Simulation summary

crystal & symmetry & system & theory & result \\
\hline
cubic In$_2$O$_3$ & - & P$_{\mathrm{O}}$ center, charge +1, C1 symmetry & RPBE at r²SCAN's lattice & d(P–O) at the defect 1.715 angstrom \\
sinoite (Si$_2$N$_2$O) & - & P$_{\mathrm{Si}}$ center, charge +1, C1 symmetry & r2SCAN & d(P–O) at the defect 1.562 angstrom; total spin magnetic moment 0 μB \\
monoclinic HfO2 & P21/c & P on O's site, charge +1, at a 3-fold site of O, C1 symmetry & HSE06 at r²SCAN's lattice & d(P–O) at the defect 1.763 angstrom \\